DFT results

[HSE06] WMo3Se4S4 in P3m1, (0001) surface, ending in S over Mo, S and S, from the bulk band edges: CBM depth below vacuum = 4.58 eV
[r2SCAN] β-AgVO3 in Cm, self-trapped hole: E_trap = 0.25 eV, energy level above the valence band maximum = 0.64 eV, distortion energy E_dist = 0.39 eV
[r²SCAN with HSE06 band edges] CaMgSi in Pnma, No. 62, Li(Mg) center: charge-state transition level (0/1-) referenced to the VBM = 0.01 eV, charge-state transition level (0/1-) under the CBM = 0.29 eV
[HSE06] C8H16FeN4Na2O4S2 in P21/c, (10-1) surface, ending in 2 H (out of 3 H) over CH, half a plane of H6O4N2, S, CN, C2H, 3 H, Na2Fe, H (out of 3 H) and CH, from the bulk band edges: CBM depth below vacuum = 0.88 eV